Simulation summary

When AuRb<sub>5</sub>O<sub>2</sub>Te (space group P4/mmm) is calculated with PBEsol, the shear modulus (VRH average) is 10.11 GPa, the E<sub>VRH</sub> is 26.34 GPa, the C<sub>11</sub> is 40.39 GPa, the C<sub>12</sub> is 8.20 GPa and the C<sub>13</sub> is 13.19 GPa.
When Al<sub>3</sub>Cu<sub>2</sub>AuZrSc<sub>2</sub> (space group Amm2) is calculated with r²SCAN+SOC, the calculated bandgap is 0.00 eV.
When YPb2SbO6 (space group C2/m) is calculated with MACE-MPA-0 (machine-learned potential) (remark: without LO-TO splitting), the maximum zone-center phonon frequency (no LO-TO splitting) is 676 cm^-1.
When Sc3AsS2Se4 (space group Cm) is calculated with r²SCAN+D3(BJ), the formation energy from the elements is -1.59 eV per atom.
We ran PBEsol on ordered In<sub>0.5</sub>Al<sub>0.5</sub>S<sub>0.5</sub>Te<sub>0.5</sub> (space group Pm) (under biaxial strain of +1% in the (001) plane, other dimensions fixed) and found that its lowest zone-center optical phonon frequency (negative if imaginary) is 39.32 cm^-1, its average ε<sub>∞</sub> is 12.90 and its isotropically averaged refractive index n(λ → ∞) is 3.592.
When ZnNaCsO<sub>2</sub> (space group C2/c) is calculated with r²SCAN+D3(BJ)-ATM, the low-frequency dielectric constant is 10.6.
When GeSi<sub>8</sub>C (space group R3m) is calculated with rev-vdW-DF2, the electronic DOS in a window of about ±0.2 eV centered on the Fermi energy is 0.058 states/eV per atom.
When ordered KMg<sub>0.5</sub>Zn<sub>0.5</sub>F<sub>3</sub> (space group Fm-3m) is calculated with MS0, the calculated bandgap is 6.37 eV.